DFT results

1. methylated amorphous SiO2 (a model of SiOCH), with 2.8 Si-CH3 and 1.4 OH per nm², carrying the product of O-H* + RuCpEt(CO)2 → O-RuEt(CO)2* + CpH, reaction RuEt(CO)2* + H2 → RuH(CO)2* + C2H6, 1.45 nm² cell: r²SCAN+rVV10 (remark: not checked against measurements; one patch of a glass that a learned potential made; the slab may have a lower form) transition-state energy relative to the separated reactants -0.01 eV, ΔE_r for forming the adsorbed products from the non-interacting reactants -0.99 eV, reaction energy including product desorption, relative to the separated reactants -0.64 eV, energy required to desorb the gaseous product 0.35 eV